{"formula": "the aqueous equilibrium [SnF2(H2O)] + F⁻ ⇌ [SnF3]⁻ + H2O", "xc": "r²SCAN-D4/SMD//B3LYP-D4 with 12 explicit outer waters", "remark": "the same calculation in ωB97M-V/SMD missed its lab check; the method's mean absolute error on like measurements is 1.9 log units", "common logarithm of the equilibrium binding constant at 25 °C": 1.1}